Simulation summary

r2SCAN+rVV10 run on La8Sb3Te4Se (space group R-3m) finished: resistivity times mean free path along worst axis = 27.4 ×10⁻¹⁶ Ω m²